compound & symmetry & functional & result \\
\hline
MnSO4 & P-1 & r²SCAN+U & total magnetic moment per atom 0.00 μ_B/atom \\
cubic cesium strontium chloride & - & r²SCAN+rVV10 & energy separation between the two highest valence bands 0.00 eV \\